First-principles data

formula; space group; functional; result
Al2Hg3Se6; #146; HSE06 hybrid DFT; "crystallographic density Dx 6.081 g cm⁻³; mean nearest-neighbour distance 2.467 angstrom; a 7.300 angstrom; c-axis length 20.05 angstrom; average of the 4 shortest interatomic distances from the Hg site 2.667 angstrom"
Ga2ZnY3; #123; DFT (PBEsol); average volume per atom 22 Å3/atom